| Compound | Symmetry | System | Theory | Remark | Result | observed |
|---|---|---|---|---|---|---|
| monoclinic BiSbV2O8 | P2 | (100) in-plane biaxial strain of +1.5% | DFT-r2SCAN | - | longest V–neighbour distance in the first coordination sphere 1.755 Å; strain along the (100) plane normal 0.323 % | - |
| tetragonal FePt4Ni4 | I4/mmm | - | PBEsol+SOC | - | electronic DOS in a window of about ±0.4 eV centered on the Fermi energy 1.098 states/eV per atom; largest single-site spin moment (m_max) 2.937 μ_B; largest orbital moment magnitude on any atom 0.059 μ_B | - |
| monoclinic Al6SbAs5 | Cm | - | DFT-HSE06 | - | enthalpy of formation -0.29 eV atom⁻¹ | - |
| monoclinic Ba6S5Te | C2/m | - | r2SCAN+rVV10 | - | enthalpy of formation -2.41 eV atom⁻¹ | - |
| tetragonal InAlSb2 | P-4m2 | - | PET-OMAD-S (machine-learned potential) | - | volume per atom 31.7 Å³/atom | - |
| monoclinic Te4O4SeS3 | Cm | - | MACE-MPA-0+D3(BJ) (machine-learned potential) | - | Voigt–Reuss–Hill shear modulus 15.85 GPa; E_Hill 40.71 GPa; maximum zone-centre vibrational frequency of the computational cell 546.3 cm-1; energy relative to the composition-weighted average of TeOSe and TeOS in their P21/m forms -4.257 meV per atom; ν (Hill average) 0.285 | - |
| tetragonal Ga2CS | P-4m2 | - | TASK | - | orientationally averaged effective hole mass (harmonic average) 0.360 m_0 | - |
| RhAgCu2 | Pmm2 | - | DFT-HSE06 | - | enthalpy of formation 0.17 eV atom⁻¹ | - |
| LaPt4Zn | F-43m | - | DFT-PBEsol | - | volume per atom 18.0 Å³/atom | - |
| SrCuBiSe3 | P21/m | - | DFT-PBEsol | - | Voigt–Reuss–Hill shear modulus 23.38 GPa; E_Hill 59.95 GPa; ν (Hill average) 0.282; polycrystalline P-wave velocity 3.459 km/s; vt (polycrystal) 1.905 km/s | - |
| cubic Ga4P3Sb | P-43m | - | SOGGA11-X | - | theoretical direct band gap 2.747 eV | - |
| HfRu2P2 | I4/mmm | - | WC | - | volume per atom 14.5 Å³/atom | - |
| tetragonal Ta2Si | I4/mcm | (001) in-plane biaxial strain of -3% | DFT-PBEsol | - | lowest zone-center optical phonon frequency (negative if imaginary) 83.25 cm-1 | - |
| rhombohedral YScAs2 | R-3m | - | DFT-PBEsol | without LO-TO splitting | ω_max(Γ) 262 cm-1 | - |
| tetragonal MgGeP2 | P-4m2 | [100] axis strained uniaxially by -0.5% | DFT-HSE06 | - | theoretical direct band gap 1.110 eV; E_strained − E_unstrained 0.203 meV per atom; σ_uniaxial (tensile > 0) -0.598 GPa | unstrained MgGeP2 (sphalerite, F-43m): band gap = 2.0 eV |
| trigonal Al6N5P | P31m | (0001) in-plane biaxial strain of -1.2% | DFT-r2SCAN | - | cell parameter a 5.529 Å; lattice parameter c 5.194 Å; density ρ 3.175 g/cm³; average distance from each atom to its closest neighbor 1.918 Å; shortest Al nearest-neighbour distance 1.859 Å; longest Al–neighbour distance in the first coordination sphere 1.960 Å | - |
| hexagonal KInO2 | P6_3/mmc | (11-20) in-plane biaxial strain of +1% | DFT-HSE06 | - | lowest zone-center optical phonon frequency (negative if imaginary) 49.13 cm-1 | - |
| monoclinic YIn5Bi2O14 | C2/m | - | SevenNet-0 (machine-learned potential) | - | bulk modulus K 148 GPa | - |
| orthorhombic ZnPb2S3 | Immm | - | MACE-MPA-0 (machine-learned potential) | - | lowest zone-center optical phonon frequency (negative if imaginary) -142.4 cm-1 | - |
| hexagonal Ag3In2Ge | P6/mmm | - | DFT-HSE06 | - | electronic DOS in a window of about ±0.2 eV centered on the Fermi energy 0.375 states/eV per atom | - |
| trigonal BaZrAs2O8 | P-3 | - | DFT (LDA) | - | theoretical direct band gap 4.166 eV | - |
| cubic MnPd2Pb | Fm-3m | (001) in-plane biaxial strain of +1.2% | DFT-r2SCAN | - | volume per atom 17.3 Å³/atom | - |
| Ag2CdSiS3Se | Cm | - | DFT-HSE06 | - | theoretical band gap 1.85 eV | - |
| monoclinic ZrTiMo2Si4 | Pm | - | rev-vdW-DF2 | doubtful: it includes the strain energy of another functional's geometry | enthalpy of formation -0.46 eV atom⁻¹ | - |
| orthorhombic NbAl | Cmmm | - | WC+SOC | - | electronic DOS in a window of about ±0.2 eV centered on the Fermi energy 0.461 states/eV per atom; average vF 5.471 10⁵ m/s | - |
| wurtzite-stannite Cu2CdSiSe4 | - | - | DFT-HSE06 | - | cell parameter a 8.044 Å; lattice parameter b 6.865 Å; lattice parameter c 6.597 Å; density ρ 5.319 g/cm³; average distance from each atom to its closest neighbor 2.370 Å; shortest Cu nearest-neighbour distance 2.431 Å | - |
| monoclinic In4N2PAs | Pm | under +2.25% shear between [010] and [001] | DFT-PBEsol | - | lowest zone-center optical phonon frequency (negative if imaginary) 37.31 cm-1 | - |
| monoclinic PbMgSnHgTe4 | P2/m | - | DFT-PBEsol | - | vt (polycrystal) 1.542 km/s; Debye temperature (elastic) 166.8 K | - |
| hexagonal LaRhGe | P-6m2 | using the LaNiGe cell parameters | DFT-PBEsol | - | electronic DOS in a window of about ±0.2 eV centered on the Fermi energy 0.888 states/eV per atom; average vF 3.534 10⁵ m/s; direction-averaged Drude plasma frequency 4.400 eV; basal-plane Drude plasma energy ħω_p 4.745 eV; c-axis unscreened plasma energy 3.611 eV; orientation-averaged ρλ product 11.93 10⁻¹⁶ Ω m² | - |
| tetragonal CdSn4Te5 | I4/mmm | - | WC | - | theoretical band gap 0.00 eV | - |
| tetragonal AgSn | P4/nmm | - | DFT-PBEsol | - | electronic DOS in a window of about ±0.2 eV centered on the Fermi energy 0.427 states/eV per atom; direction-averaged Drude plasma frequency 8.180 eV; basal-plane Drude plasma energy ħω_p 8.809 eV; c-axis unscreened plasma energy 6.747 eV; orientation-averaged ρλ product 8.735 10⁻¹⁶ Ω m²; ρ0λ within the basal plane 7.658 10⁻¹⁶ Ω m² | - |
| CaPb2SnTe4 | P2/m | - | DFT-PBEsol | - | volume per atom 32.5 Å³/atom | - |